DFT results

* Gd2Rh3Al (R-3m), at 7.5 GPa: r2SCAN density of states within about 0.2 eV of the Fermi level 0.407 states/eV per atom, spin polarisation near the Fermi level 11.63 %, largest spin moment on one atom 7.114 μB
* ordered Cd₀.₅Zn₂.₅Ga₂ (R3̄m): r2SCAN density of states within about 0.2 eV of the Fermi level 0.274 states/eV per atom
* Y2Ag6Al (C2/m): PBEsol density of states within about 0.2 eV of the Fermi level 0.477 states/eV per atom
* La₂PdCuO₆ (R3̄), (0001) biaxial strain, ε = +3%: r²SCAN+rVV10 density of states within about 0.2 eV of the Fermi level 0.455 states/eV per atom
* PbHgSe2 (Amm2): r²SCAN+rVV10 density of states within about 0.2 eV of the Fermi level 0.281 states/eV per atom, mean Fermi velocity 4.258 10⁵ m/s
* orthorhombic CuGeO₃ (Pmma), +4.5% [001]/[100] shear strain: PBEsol+SOC density of states within about 0.2 eV of the Fermi level 0.220 states/eV per atom, largest spin moment on one atom 0.604 μB, largest orbital moment on one atom, in size 0.040 μB
* TiV₂W (Immm): HSE12s density of states within about 0.2 eV of the Fermi level 1.065 states/eV per atom, mean Fermi velocity 3.640 10⁵ m/s
* TaNbPd (P4/nmm): LDA density of states within about 0.2 eV of the Fermi level 0.773 states/eV per atom
* TiNbNi₂Zn₂ (P3̄m1), (0001) biaxial strain, ε = +1.5%: HLE17 density of states within about 0.2 eV of the Fermi level 0.670 states/eV per atom
* LaCoAs₂ (P4/nmm): PBEsol density of states within about 0.2 eV of the Fermi level 0.585 states/eV per atom, spin polarisation near the Fermi level 26.71 %, largest spin moment on one atom 0.332 μB
* TaNi (Pm-3m): PBEsol density of states within about 0.2 eV of the Fermi level 1.315 states/eV per atom
* HfAu₄Ag (C2/m): HISS density of states within about 0.2 eV of the Fermi level 0.347 states/eV per atom